First-principles data

When a substitutional germanium impurity at the silicon site (Ge(Si)) in tau4-FeAl3Si2 (Pbcn, #60) (substituted fraction x = 1/8) is calculated with optB86b-vdW, the N(E) within ~0.4 eV of EF is 0.260 states/eV per atom.

We ran HSE03 on the (110) surface of La3NTeSe (P21/m, #11) (t_film = 7.6 Å) (remark: doubtful: it includes the strain energy of another functional's geometry) and found that its surface energy per unit area is 0.64 J m-2.

When Ca3Cu2O5 (Immm) is calculated with PBEsol, the θD from the mean sound velocity is 564.0 K.

We ran HISS on neutral zirconium on the gallium site (Zr(Ga)) in zirconium gallium tin carbide Zr4GaSnC2 (P-6m2, #187) (32-atom supercell) and found that its N(E) within ~0.4 eV of EF is 0.350 states/eV per atom.